DFT results

crystal  space group  case  theory  result
PdGe2  Pnnm  -  r2SCAN+rVV10  average DOS within approximately ±0.2 eV of the Fermi level 0.322 states/eV per atom
Ti2WRu  Fm-3m  -  DFT-LDA  average DOS within approximately ±0.2 eV of the Fermi level 0.874 states/eV per atom; Fermi-surface average of v_F 5.214 10⁵ m/s
C15b Laves phase MgCu4Sn  -  -2% biaxial strain parallel to (001)  GGA-PBEsol  average DOS within approximately ±0.2 eV of the Fermi level 0.150 states/eV per atom; E_strain 7.873 meV per atom; average in-plane stress (σ_xx + σ_yy)/2 (tensile > 0) -4.622 GPa
Sr2In2PAs  P-6m2  lattice fixed to that of Sr2Au2PAs  HSE12+SOC  average DOS within approximately ±0.2 eV of the Fermi level 0.385 states/eV per atom
Ca3CuSn2  P4/mmm  -  GGA-PBEsol  average DOS within approximately ±0.2 eV of the Fermi level 0.468 states/eV per atom; G_Hill 24.06 GPa; Hill-averaged Young's modulus 60.93 GPa; elastic constant C11 64.76 GPa; elastic constant C12 31.80 GPa; elastic constant C13 29.97 GPa
In2PdNi  P4/mmm  -  HISS  average DOS within approximately ±0.2 eV of the Fermi level 0.238 states/eV per atom; Fermi-surface average of v_F 12.76 10⁵ m/s; G_Hill 48.81 GPa; Hill-averaged Young's modulus 131.1 GPa; elastic constant C11 219.5 GPa; elastic constant C12 77.06 GPa
PbSnZn2Te4  C2/m  -  OFR2  average DOS within approximately ±0.2 eV of the Fermi level 0.240 states/eV per atom
W2Mo  Cmmm  -  r²SCAN  average DOS within approximately ±0.2 eV of the Fermi level 0.446 states/eV per atom
Sn5Si2C  P3m1  -  mBEEF  average DOS within approximately ±0.2 eV of the Fermi level 0.157 states/eV per atom
SrPdAl3  I4mm  shear strain of +1.12% between the [001] and [110] directions  r²SCAN  average DOS within approximately ±0.2 eV of the Fermi level 0.416 states/eV per atom; E_strain 0.337 meV per atom; shearing stress (τ) 0.475 GPa
Au2PdZn  P4/mmm  -  PBEsol+SOC  average DOS within approximately ±0.2 eV of the Fermi level 0.334 states/eV per atom
PtTlF6  C2/m  -  r2SCAN+rVV10  average DOS within approximately ±0.2 eV of the Fermi level 0.234 states/eV per atom